Computed values

r²SCAN run on AuLaZn₃ (I4mm) finished: plasma frequency = 5.10 eV, rms Fermi velocity = 5.42 ×10⁵ m/s, resistivity times mean free path = 11.1 ×10⁻¹⁶ Ω m², lowest plasma frequency = 4.50 eV, highest plasma frequency = 5.37 eV, resistivity times mean free path along best axis = 9.57 ×10⁻¹⁶ Ω m²
r²SCAN run on Ca₅Rh (Pnma) finished: plasma frequency = 2.45 eV, rms Fermi velocity = 3.49 ×10⁵ m/s, resistivity times mean free path = 30.6 ×10⁻¹⁶ Ω m², lowest plasma frequency = 2.43 eV, highest plasma frequency = 2.46 eV, resistivity times mean free path along best axis = 29.2 ×10⁻¹⁶ Ω m²
r²SCAN run on Zr2Ta3Mo (R-3m) finished: plasma frequency = 3.69 eV, rms Fermi velocity = 2.84 ×10⁵ m/s, resistivity times mean free path = 11.0 ×10⁻¹⁶ Ω m², lowest plasma frequency = 3.57 eV, highest plasma frequency = 3.93 eV, resistivity times mean free path along best axis = 9.22 ×10⁻¹⁶ Ω m²
r2SCAN+rVV10 run on SrZr4Se8 (R-3m) finished: plasma frequency = 2.84 eV, rms Fermi velocity = 4.90 ×10⁵ m/s, resistivity times mean free path = 30.9 ×10⁻¹⁶ Ω m², lowest plasma frequency = 0.94 eV, highest plasma frequency = 3.41 eV, resistivity times mean free path along best axis = 21.5 ×10⁻¹⁶ Ω m²
r²SCAN run on ZrNiRhPt (Pmmm) finished: plasma frequency = 4.29 eV, rms Fermi velocity = 4.75 ×10⁵ m/s, resistivity times mean free path = 14.6 ×10⁻¹⁶ Ω m², lowest plasma frequency = 3.84 eV, highest plasma frequency = 4.57 eV, resistivity times mean free path along best axis = 12.8 ×10⁻¹⁶ Ω m²
r²SCAN run on AsMg₄Pd₃ (R3̄m) finished: plasma frequency = 5.46 eV, rms Fermi velocity = 7.63 ×10⁵ m/s, resistivity times mean free path = 13.2 ×10⁻¹⁶ Ω m², lowest plasma frequency = 5.41 eV, highest plasma frequency = 5.49 eV, resistivity times mean free path along best axis = 12.7 ×10⁻¹⁶ Ω m²
r²SCAN run on CaGe₆Mn₆ (P6/mmm) finished: plasma frequency = 3.22 eV, rms Fermi velocity = 3.96 ×10⁵ m/s, resistivity times mean free path = 21.5 ×10⁻¹⁶ Ω m², lowest plasma frequency = 2.98 eV, highest plasma frequency = 3.65 eV, resistivity times mean free path along best axis = 20.9 ×10⁻¹⁶ Ω m²
r²SCAN run on AlBaGa (Cm) finished: plasma frequency = 3.14 eV, rms Fermi velocity = 4.68 ×10⁵ m/s, resistivity times mean free path = 25.4 ×10⁻¹⁶ Ω m², lowest plasma frequency = 2.20 eV, highest plasma frequency = 3.94 eV, resistivity times mean free path along best axis = 17.5 ×10⁻¹⁶ Ω m²